Ba4Li3AgHf2S10 (P1) / PBEsol / volumetric mass density 4.947 g/cm³ / average distance from each atom to its closest neighbor 2.540 Å / cell parameter a 7.041 Å / unit-cell parameter b 7.919 Å / lattice constant c 8.978 Å / mean bond length at the Li site for 4-fold coordination 2.391 Å